compound & symmetry & system & functional & result \\
\hline
Ba$_3$RuPd$_4$Au$_4$ & P2 & - & r²SCAN+rVV10 & density of states within about 0.4 eV of the Fermi level 0.560 states/eV per atom \\
MnCo$_5$Al$_4$ & P4/mmm & neutral vacancy on the cobalt sublattice (V$_{\mathrm{Co}}$) (site 1 of 3), 40-site supercell & r2SCAN meta-GGA & density of states within about 0.4 eV of the Fermi level 0.436 states/eV per atom; largest spin moment on one atom 3.209 μB \\
MgLa$_2$Ni$_4$Sb$_3$ & P$\bar{4}$m2 & neutral vacancy on the antimony sublattice (V$_{\mathrm{Sb}}$) (4-fold site), 30-site supercell & HSE06 hybrid DFT & density of states within about 0.4 eV of the Fermi level 0.448 states/eV per atom \\
Pd12Ag3Cu & P4/mmm & neutral Ag vacancy (site 2 of 2), 32-atom cell & DFT (PBEsol) & density of states within about 0.4 eV of the Fermi level 1.011 states/eV per atom \\
NbCuAl2 & P4/mmm & - & vdW-DF3-opt1 & density of states within about 0.4 eV of the Fermi level 0.285 states/eV per atom \\
TaNiCuZn & F-43m & Au substituting for Zn, 1 in 8 & r2SCAN meta-GGA & density of states within about 0.4 eV of the Fermi level 0.459 states/eV per atom \\
Sr$_2$Mg$_4$SnGe$_3$ & P$\bar{4}$m2 & neutral vacancy on the magnesium sublattice (V$_{\mathrm{Mg}}$) (site 2 of 3), 30-site supercell & r²SCAN+SOC & density of states within about 0.4 eV of the Fermi level 0.340 states/eV per atom \\
Y$_2$Zn$_4$GaAl$_3$ & P$\bar{4}$m2 & neutral vacancy on the yttrium sublattice (V$_{\mathrm{Y}}$), 30-site supercell & DFT (PBEsol) & density of states within about 0.4 eV of the Fermi level 0.325 states/eV per atom \\
Nb$_8$ReN$_9$ & Cm & small pair separation & DFT (PBEsol) & density of states within about 0.4 eV of the Fermi level 0.281 states/eV per atom \\
TaSiC$_2$ & R3m & neutral tantalum on the silicon site (Ta$_{\mathrm{Si}}$), 28-site supercell & r2SCAN meta-GGA & density of states within about 0.4 eV of the Fermi level 0.310 states/eV per atom \\
Mg$_6$La$_2$Si$_3$ & P31m & - & vdW-DF2 & density of states within about 0.4 eV of the Fermi level 0.223 states/eV per atom \\
Y$_2$RhNi$_3$Ga$_4$ & C222 & lead substituting for gallium (Pb$_{\mathrm{Ga}}$) (site 1 of 3), site fraction 1/12 & r2SCAN meta-GGA & density of states within about 0.4 eV of the Fermi level 0.562 states/eV per atom \\